Ba$_2$BiCoO$_5$ (space group Pna2$_1$) by r²SCAN+U -> maximum on-site magnetic moment 2.71 μ_B, saturation magnetization 0.00 T, lowest energy among non-FM spin configurations, referenced to FM -3 meV per magnetic atom
NiCoMnMo$_4$B$_7$N$_7$Se$_2$S$_6$Cl$_6$ (space group P$\bar{3}$) by r²SCAN+rVV10 -> maximum on-site magnetic moment 4.48 μ_B, saturation magnetization 0.00 T, lowest energy among non-FM spin configurations, referenced to FM -3 meV per magnetic atom
Li$_4$NiCuN$_2$ (space group P$\bar{3}$m1) by r²SCAN -> shear modulus 45 GPa, modulus of elasticity in tension 114 GPa
TaOs$_2$ (space group I4$_1$/amd), compare: mixture by LDA against the same mixture relaxed again -> formation energy with respect to competing phases (LDA) 9 meV atom⁻¹
MoCoSi (space group Cmcm) by r²SCAN -> magnetic moment per atom 0.00 Bohr magnetons per atom
Ti$_3$CTe (space group P4/nmm) by r²SCAN+rVV10 -> E$_f$ -0.52 eV atom⁻¹
BaBiSbSe$_2$ (space group Pm) by r²SCAN -> magnetic moment per atom 0.00 Bohr magnetons per atom
strontium monotelluride (SrTe) (space group Cmcm), (010) surface by r²SCAN+rVV10 -> ionization potential 4.14 eV
AuCrF7 (space group P-1) by r²SCAN+U+rVV10 -> E$_f$ -1.94 eV atom⁻¹
AgPSe (space group Pnma), (100) surface by r²SCAN+rVV10 -> surface energy σ 0.36 J/m²
Zn4As2Se (space group P-4m2) by r²SCAN+rVV10 -> mass per unit volume 5.65 g/cm³, energy relative to the most stable decomposition products 11 meV atom⁻¹, cohesion energy 2.59 eV atom⁻¹
Bi2Co2O5 (space group Iba2) by r²SCAN+U+rVV10 -> mass per unit volume 7.69 g/cm³, energy relative to the most stable decomposition products 35 meV atom⁻¹
MnRu$_2$Se$_5$ (space group R3m) by r²SCAN+rVV10 (remark: the magnetic order is undecided) -> magnetic moment per atom 0.00 Bohr magnetons per atom
SrCoO2F (space group P21/c), no spin by r²SCAN+U -> volume per atom 12.6 Å³ per atom
HfV2Zn4 (space group P-6m2) by r²SCAN -> E$_f$ -0.10 eV atom⁻¹
BaSiBi (space group C2/m) by r²SCAN -> volume per atom 33.9 Å³ per atom